Calculated properties

compound & space group & case & method & remark & theoretical E$_g$ [eV] & experimental value \\
\hline
ZnIn$_4$P$_4$S & R3m & - & sX-LDA & - & 0.9 & - \\
ordered Zr$_2$NTe$_{0.5}$Se$_{0.5}$ & P-6m2 & - & hybrid DFT (HSE06) & - & 0.0 & - \\
Zn$_3$Al & C2/m & biaxially strained by +2% in the (010) plane, cell otherwise fixed & HISS & - & 0.0 & - \\
YSF & Pnma & - & hybrid DFT (HSE06) & - & 4.2 & - \\
MgPb$_3$Sn$_2$Te$_6$ & C2/m & under 4 GPa pressure & hybrid DFT (HSE06) & - & 0.7 & - \\
SrPb$_2$Bi & P4/mmm & +0.8% biaxial strain parallel to (110) & sX-LDA & - & 0.0 & - \\
ordered Rb$_{0.6}$Li$_{0.4}$I & Immm & - & DFT (PBEsol) & - & 3.5 & - \\
LaAgZnAs$_2$ & P3m1 & fixed LaAgZnP$_2$ cell & SOGGA & doubtful: the gap is so narrow that the bands may be crossed or inverted & 0.1 & - \\
InAl2NP2 & Imm2 & at 8 GPa & DFT (PBEsol) & - & 1.1 & - \\
CsRb3AuBr3 & Amm2 & - & hybrid DFT (HSE06) & - & 4.0 & - \\
Cu2ZnSiS4 & Pc & +1.2% biaxial strain in the (100) plane & r²SCAN+D3(BJ) & - & 2.2 & unstrained Cu2ZnSiS4 (β): band gap 3.2 eV (approximate value) \\
Hg2Zn3S2Te3 & R3m & on the lattice of Cd2Zn3S2Te3 & DFT (r2SCAN) & - & 0.0 & - \\
Zr$_2$TiVN$_4$ & P3m1 & fixed Zr$_2$TiNbN$_4$ cell & vdW-DF3-opt2 & - & 0.0 & - \\
Ir$_2$Ag$_5$ & C2/m & - & HISS & - & 0.0 & - \\
Sr$_2$Al$_3$Ge & R-3m & - & PBEsol+D3(BJ)+SOC & - & 0.0 & - \\
CrIr$_3$ & R-3m & - & DFT (PBEsol) & - & 0.0 & - \\